Computed values

Ruddlesden-Popper Sr2TiO4 (space group I4/mmm) (+1.5% biaxial strain in the (100) plane) was studied in rigid-ion Morse (force field), where its lowest optical phonon at the zone centre (negative if imaginary) equals 105.4 cm⁻¹.
Within PBE, cubic Al2NiW (space group Fm-3m) is found to have a lowest optical phonon at the zone centre (negative if imaginary) of 154.8 cm⁻¹.
Within PBE, trigonal SnGe4Si (space group P3m1) (ε_biax = -1.5% in the (11-20) plane) is found to have a lowest optical phonon at the zone centre (negative if imaginary) of 43.61 cm⁻¹.
orthorhombic AgLi2Sb (space group Cmcm) (ε_biax = +1.6% in the (001) plane) was studied in LDA, where its lowest optical phonon at the zone centre (negative if imaginary) equals 22.09 cm⁻¹.
Within MACE-MPA-0 (machine-learned potential), orthorhombic NbLuSr2O6 (space group Amm2) is found to have a lowest optical phonon at the zone centre (negative if imaginary) of 31.20 cm⁻¹.
Within MACE-MPA-0 (machine-learned potential), orthorhombic GeSn2SiO8 (space group Cmm2) is found to have a lowest optical phonon at the zone centre (negative if imaginary) of 145.0 cm⁻¹.
orthorhombic ReMo2TaS8 (space group Pmm2) was studied in PET-MAD-S 1.6+D3(BJ) (machine-learned potential), where its lowest optical phonon at the zone centre (negative if imaginary) equals 30.87 cm⁻¹.
Within PET-OMat-S (machine-learned potential), BaEuNi4P4 (space group C2/m) is found to have a lowest optical phonon at the zone centre (negative if imaginary) of 53.89 cm⁻¹.